{"compound": "hexagonal Cr2Mo", "space_group": "P63/mmc", "system": "Vac_Cr^{×} (12-fold site), calculated in a cell of 36 atoms", "method": "r2SCAN+rVV10", "density of electronic states g(E) within roughly 0.4 eV on either side of the Fermi level [states/eV per atom]": 1.219}